Simulation summary

With optB88-vdW//rev-vdW-DF2, we obtain for CCCHCHCO on Rh(100) (remark: the same calculation in rev-vdW-DF2 missed its lab check) a formation energy (against CH4(g), H2O(g) and H2(g)) of 5.09 eV.

With rev-vdW-DF2, we obtain for adsorbed SiH$_2$I on NiSi(111) (mixed Ni/Si termination, PF$_3$ precoverage 2.6 nm⁻²) (slab area 1.16 × 10⁻¹⁴ cm² per cell) (remark: this method missed its lab check on clean surfaces) a formation energy (against SiH4(g), HI(g) and H2(g)) of -1.69 eV and a change in adsorption energy from the clean surface (positive if weaker) of 0.15 eV.

Calculations on V_O in a-SnO$_2$ (mean over sites, Fermi level at the conduction band minimum, against ½O$_2$) with DD-PBE0 (remark: a learned potential made the glass; not checked against measurements) yield a formation energy (charge +2) of 2.28 eV.

Calculations on the SiHBr adsorbate on the Si termination of HfSi(210) (axis convention b < c < a) with RPBE//rev-vdW-DF2 (remark: the same calculation in rev-vdW-DF2 missed its lab check) yield a formation energy (against SiH4(g), HBr(g) and H2(g)) of -1.11 eV.

With rev-vdW-DF2, we obtain for the SiN(CH$_2$CH(CH$_3$)(O))(CH$_3$)$_2$ surface species on nickel (111) (remark: this method missed its lab check) a formation energy (against CH4(g), H2O(g), NH3(g), SiH4(g) and H2(g)) of 2.58 eV.

Calculations on MoO(acac)2(OH) adsorbed on Mo(111) (acac: acetylacetonate) with optB88-vdW//rev-vdW-DF2 (remark: the same calculation in rev-vdW-DF2 missed its lab check; close to its periodic image, so may depend on the cell's size) yield a formation energy (against Mo(s), CH4(g), H2O(g) and H2(g)) of 1.98 eV.

With HSE06 hybrid DFT, we obtain for H interstitial in amorphous In-Ga-O (In:Ga = 3:1) (20 sites averaged, each with 2 In about it, Fermi level at E$_C$, relative to ½H$_2$) (remark: a learned potential made the glass; not checked against measurements; some of its traps are shallow in r2SCAN, and may ionise in a larger cell) a formation energy (charge -1, counting only the hydride at -1) of 1.51 eV.

With HSE06 hybrid DFT, we obtain for O_i in amorphous InGaZnO$_4$ with a low mass density of 5.53 g/cm³ (at a site where it rests at charge 0 as a peroxide ion, with O bonded to Zn at 2.00 Å, In at 2.16 Å, and O bonded to Zn at 2.06 Å, Zn at 2.11 Å, In at 2.28 Å, Fermi level at the conduction band minimum, against ½O2) (remark: a learned potential made the glass; not checked against measurements, and a related check on crystals missed; a single hole may be bound too weakly; one site in one model) a formation energy (charge -1) of 0.28 eV.